Crystal  Space group  System  Theory  Remark  Result
C2H4 adsorbed on Mo(110) precovered with 8.0 O per nm²  -  1.12 nm² cell  rev-vdW-DF2  -  shortest bond from adsorbate C to surface Mo 2.20 Å; longest C-H bond length within the adsorbate 1.12 Å; C-C bond length within the adsorbate 1.50 Å
elementary step Mo(CO)5* + * → Mo(CO)4* + CO* on tetragonal MoSi2(112) with Si termination  -  -  RPBE//rev-vdW-DF2  -  activation barrier from the adsorbed reactant 0.63 eV
ε1-Cu3Ge  Pmmn  cell chosen so that a < b  RPBE + Boltzmann transport  the same calculation in r2SCAN missed its lab check  phonon-limited resistivity at 673 K (along a) 18.0 μΩ cm; phonon-limited resistivity at 673 K (along b) 22.1 μΩ cm; phonon-limited resistivity at 673 K (along c) 27.5 μΩ cm; phonon-limited resistivity at 673 K (averaged over directions) 21.9 μΩ cm
AlCl3 adsorbed on amorphous SiO2 with 4.1 F per nm²  -  coverage 0.69 per nm², intact  CCSD(T)-corrected RPA+rSE//r2SCAN+rVV10  not checked against measurements; one small patch, and a learned potential made the glass; counts from the monomer, though the vapour can be largely dimers; the surface is metastable, as it has a lower form  adsorption energy (negative if bound) -0.81 eV
NH2/NH-terminated a-Si3N4 (4.3 NH2 nm⁻², 4.3 NH nm⁻²)  -  C atom (in C6O6W; bonded to O and W, and to N of the surface) of reacted W(CO)6 (inserted into a surface Si-N bond), coverage = 0.86/nm2  r2SCAN on r2SCAN+rVV10 geometries  one small patch, and a learned potential made the glass; the surface is metastable, as it has a lower form; other products may be lower; less sure, as electrons probably drifted into a level that the hole pulls down  Bader charge of C (with the core hole, counting its charge) 0.09 e; adsorbate's gain of Bader electrons with the core hole (which overstates the charge transfer) 0.92
CHF3/fluorinated α-Al2O3(0001) (15.3 bridging F nm⁻²)  -  molecular adsorption, coverage 0.73 nm⁻²  r2SCAN+rVV10  -  net Bader charge on the adsorbate 0.00 e; vacuum level shift on adsorption 0.31 eV
bare Co(0001) surface  -  reaction MoO2Cl2 → MoO2Cl* + Cl* at a full inhibitor layer of aniline (bound by aniline → C6H6N* + ½ H2; 2.0 per nm²), less one molecule per cell,, 1.47 nm² supercell  optB88-vdW//r2SCAN+rVV10  not checked against measurements  reaction energy (from the separated reactants to the adsorbed products) -2.74 eV
OH-covered β-Ga2O3(010) (terminal hydroxyl density 5.8 nm⁻², bridging hydroxyl density 5.8 nm⁻²)  -  C atom (in C6H6N; bonded to H and 2 C; one of 5 alike) of the adsorbed product of the step OH* + aniline → NHPh* + H2O, coverage = 0.73/nm2  r2SCAN ΔSCF on r2SCAN+rVV10 geometries  its lab check passed, but had no case like this; the product may have lower forms  core-level C 1s binding energy (from the vacuum level of the adsorbate-free surface, calibrated to one measured line) 288.70 eV